First-principles data

* interstitial O in amorphous Ga-Zn oxide (Ga:Zn = 1:2), mean over sites: DD-PBE0 (remark: a learned potential made the glass; not checked against measurements; it may sooner change its charge at most sites; a lower hop is often missed) lowest single-hop barrier (charge 0, the O-O bond passes to another pair of O) 1.63 eV
* interstitial F in amorphous Ga-Zn oxide (Ga:Zn = 1:1), mean over 5 sites with 1 Ga + 1 Zn around the defect's anion: HSE06 hybrid DFT (remark: a learned potential made the glass; not checked against measurements; a lower hop is often missed; one hop doesn't show how mobile it is) lowest single-hop barrier (charge -1, F moves to another place) 1.12 eV
* H at an interstitial site in amorphous Sn-Zn oxide (Sn:Zn = 1:2 at. ratio), mean over 5 sites with 1 Sn + 1 Zn around the hydroxyl's O: HSE06 hybrid DFT (remark: a learned potential made the glass; not checked against measurements) lowest single-hop barrier (charge +1, the proton moves to another O) 0.76 eV
* V_O in amorphous In-Sb-O (In:Sb = 5:1 at. ratio), mean over sites: HSE06 (relaxed in HSE06) (remark: a learned potential made the glass; not checked against measurements) lowest single-hop barrier (charge +2, the vacancy moves) 0.54 eV
* H at an interstitial site in amorphous In-W oxide (In:W = 5:1 at. ratio), mean over 3 sites with 3 In around the site: HSE06 hybrid DFT (remark: a learned potential made the glass; not checked against measurements; in r2SCAN it would probably ionise first at some sites) lowest single-hop barrier (charge -1, H moves among the metals) 0.68 eV